Computed values

Crystal, System, Method, Direction-averaged hole mass mh (harmonic mean) [m_e]
In₂Te₅(II), "free-standing 2D crystal, number of layers: 1", vdW-DF-cx, 0.813